Computed values

DFT (r2SCAN) predicts that As6Ga2Os in P-1 has a D_calc of 7.11 g/cm^3 and an E_coh of 3.59 eV atom⁻¹.
DFT (r2SCAN) gives C2NaO6Sc in R-3 (spin polarization neglected) a D_calc of 2.83 g/cm^3 and an E_coh of 5.98 eV atom⁻¹.
r2SCAN+rVV10 gives Sb2Sn2Te5 in P-3m1 a D_calc of 6.39 g/cm^3, a decomposition energy (negative if stable) of 1 meV per atom and an E_coh of 2.98 eV atom⁻¹.
DFT (r2SCAN) predicts that Tb4MnNi3Si4 in Pm has a D_calc of 7.73 g/cm^3, a decomposition energy (negative if stable) of 15 meV per atom and a DOS at the Fermi level of 0.42 per eV per atom.
r2SCAN+rVV10 predicts that Cl3W in R-3 has a D_calc of 5.56 g/cm^3, a decomposition energy (negative if stable) of 72 meV per atom and an E_coh of 4.06 eV atom⁻¹.
DFT (r2SCAN) gives YPtGe in P63/mmc a D_calc of 9.87 g/cm^3, a decomposition energy (negative if stable) of 73 meV per atom, an E_coh of 5.72 eV atom⁻¹ and a DOS at the Fermi level of 0.62 per eV per atom.
r2SCAN+U gives RbCo2F7 in Amm2 a D_calc of 3.68 g/cm^3 and a decomposition energy (negative if stable) of 31 meV per atom.
DFT (r2SCAN) gives MgAlTa2N5 in Cm a D_calc of 8.18 g/cm^3 and an E_coh of 6.23 eV atom⁻¹.
DFT (r2SCAN) predicts that AlCoFeTa in F-43m has a D_calc of 10.28 g/cm^3, a decomposition energy (negative if stable) of 15 meV per atom, an E_coh of 5.62 eV atom⁻¹ and a DOS at the Fermi level of 0.26 per eV per atom.
r2SCAN+rVV10 predicts that Tl2O in R-3m has a D_calc of 10.41 g/cm^3 and an E_coh of 3.20 eV atom⁻¹. In the lab, Tl2O (rhombohedral, R-3m) shows a density of 10.36 g/cm³.
r2SCAN+U gives LiMn2O6P in P-1 a D_calc of 3.87 g/cm^3 and a decomposition energy (negative if stable) of 67 meV per atom.
DFT (r2SCAN) gives LiCa2FeN2 in P42/mcm a D_calc of 3.05 g/cm^3, a decomposition energy (negative if stable) of 41 meV per atom, an E_coh of 4.05 eV atom⁻¹ and a DOS at the Fermi level of 0.15 per eV per atom.
r2SCAN+rVV10 predicts that Cu4S4Si in P-43m has a D_calc of 4.72 g/cm^3, a decomposition energy (negative if stable) of 116 meV per atom and an E_coh of 4.10 eV atom⁻¹.
DFT (r2SCAN) gives BNaO6Si2 in C2 a D_calc of 2.62 g/cm^3 and an E_coh of 6.14 eV atom⁻¹.
DFT (r2SCAN) predicts that K3Mn2Sn2 in P6/mmm has a D_calc of 2.14 g/cm^3, a decomposition energy (negative if stable) of 465 meV per atom, an E_coh of 1.97 eV atom⁻¹ and a DOS at the Fermi level of 0.28 per eV per atom.
DFT (r2SCAN) predicts that Ce10Co2Si5 in I422 has a D_calc of 6.71 g/cm^3, an E_coh of 4.74 eV atom⁻¹ and a DOS at the Fermi level of 0.83 per eV per atom.
r2SCAN+rVV10 predicts that Cs2NbSe4Tl in I-42m has a D_calc of 5.06 g/cm^3, a decomposition energy (negative if stable) of 28 meV per atom and an E_coh of 3.81 eV atom⁻¹.
DFT (r2SCAN) predicts that H7Mg2Mn in Fmm2 has a D_calc of 2.53 g/cm^3 and an E_coh of 2.51 eV atom⁻¹.
DFT (r2SCAN) predicts that Ca2O13Rb2 in Pm has a D_calc of 3.01 g/cm^3, a decomposition energy (negative if stable) of 48 meV per atom and an E_coh of 3.56 eV atom⁻¹.
DFT (r2SCAN) predicts that HNV2 in I41/amd has a D_calc of 6.04 g/cm^3, a decomposition energy (negative if stable) of 3 meV per atom, an E_coh of 4.97 eV atom⁻¹ and a DOS at the Fermi level of 0.38 per eV per atom.
DFT (r2SCAN) predicts that B27 SiTi has a D_calc of 4.28 g/cm^3, a decomposition energy (negative if stable) of -45 meV per atom, an E_coh of 5.47 eV atom⁻¹ and a DOS at the Fermi level of 0.24 per eV per atom. When it is measured, the density is 4.34 g/cm³ (orthorhombic, printed as specific gravity).
DFT (r2SCAN) predicts that AgAlTe2 in P41212 has a D_calc of 5.03 g/cm^3, a decomposition energy (negative if stable) of 61 meV per atom and an E_coh of 3.13 eV atom⁻¹.
HSEsol predicts that AgGaP4Si2 in Pm has a D_calc of 3.86 g/cm^3 and a decomposition energy (negative if stable) of 75 meV per atom.
r2SCAN+rVV10 predicts that PtRh2O4 in P2/m has a D_calc of 9.88 g/cm^3, a decomposition energy (negative if stable) of 96 meV per atom, an E_coh of 4.93 eV atom⁻¹ and a DOS at the Fermi level of 0.48 per eV per atom.